## ordered Hf0.5Zr0.5O2 (Pc, no. 7), Ta_{Hf}–Y_{Zr} center, polar orthorhombic phase, Hf and Zr in alternate (001) planes, charge +1, spin 1/2, about C1 symmetry, nucleus: O with 2 Hf at 2.11 to 2.16 Å, 1 Y at 2.38 Å and 1 O at 2.39 Å, with the most spin
DFT-HSE06 results
remark: a lower, rearranged state exists
net p spin on the atom (in its PAW sphere): 0.556 electrons